| formula | space group | method | result |
|---|---|---|---|
| Pd3Ge | Cmcm | r2SCAN | magnetic moment per atom 0.00 μB per atom |
| RbCuNiF6 | F-43m | r2SCAN+U | magnetic moment per atom 0.00 μB per atom |
| Ti2Al5Si | P4/mmm | r2SCAN | magnetic moment per atom 0.00 μB per atom |
| Sc2TiAlGe | P4mm | PBE | magnetic moment per atom 0.00 μB per atom |
| YRu2 | P63/mmc | PBE | magnetic moment per atom 0.00 μB per atom |
| thallium hexafluorosilicate (Tl2SiF6) | Fm-3m | r2SCAN0 | formation enthalpy -2.96 eV per atom |
| LiSrScF6 | P312 | DD-r2SCANH with spin-orbit coupling | computed E_g 13.33 eV |
| SrFeF4 | I4/mcm | r2SCAN+U | maximum local magnetic moment 3.45 μB; magnetisation μ_0M 0.00 T; energy gain of the FM state over the most stable alternative spin configuration 0.0 meV per magnetic atom |